When PdAuIn₂ (Fm3̄m, no. 225) is calculated with WC, the density of states within about 0.2 eV of the Fermi energy is 0.258 states/eV per atom and the mean magnitude of the group velocity on the Fermi surface is 10.86 10⁵ m/s. We ran BEEF-vdW on the (110) face of MgRuRhSi (F4̄3m, no. 216) (6.3 Å thick layer) (remark: doubtful) and found that its density of states within about 0.2 eV of the Fermi energy is 0.656 states/eV per atom. When the (100) surface of Mo4Cr3 (I4/mmm) (4.5 Å film) is calculated with DFT (PBEsol) (remark: doubtful), the density of states within about 0.2 eV of the Fermi energy is 1.029 states/eV per atom. We ran DFT (PBEsol) on the (010) face of FeBi₂F₈ (C2/m, no. 12) (3.7 Å thick layer) and found that its maximum spin magnetic moment on a single atom is 3.382 μB. We ran HLE17 on a 2D slab of cobalt trichloride (C2/m, no. 12) (layer number N = 1) and found that its calculated E_gap is 1.74 eV. When the (112̄0) face of MgPb₂S₂Se (P3̄m1, no. 164) (8.1 Å thick layer) is calculated with HSE06 hybrid DFT, the surface formation energy is 0.21 J/m². We ran HSE06 hybrid DFT on the (100) face of MgHgS₂ (Pna2₁, no. 33) (3.5 Å thick layer) and found that its E_vac − E_VBM is 6.42 eV. When a Cu-on-Au substitution (CuAu) in Co₂AuS₄ (I4₁/amd, no. 141) (1 of 4 replaced) is calculated with OFR2, the density of states within about 0.4 eV of the Fermi energy is 0.475 states/eV per atom.